DFT results

## plutonium iridium boride PuIr3B2 (space group P6/mmm, #191)
DFT (r2SCAN) results
states at Fermi level with spin-orbit coupling: 0.66 per eV per atom